First-principles data

## trigonal TiPbCSn (P3m1, No. 156), at 2 GPa
LDA results
calculated energy gap: 0.0 eV